{"formula": "Si-substituted wurtzite Al0.67Sc0.33N (cation-site fraction 6.25%) with compensating cation vacancies (cation-site fraction 2.08%)", "case": "stress-free, one quasi-random Al28Sc16Si3N48 cell, single domain", "xc": "r²SCAN", "remark": "not checked against measurements", "piezoelectric stress constant e33 [C m⁻²]": 2.28, "piezoelectric stress constant e31 [C m⁻²]": -0.61, "piezoelectric stress constant e15 [C m⁻²]": -0.30, "effective piezoelectric stress coefficient e31,f of a clamped film [C m⁻²]": -1.95}